C1 Ge3 Si2 Sn2 (#35) by PBEsol → lattice parameter a 7.848 Å, unit-cell edge length b 15.61 Å, unit-cell parameter c 5.553 Å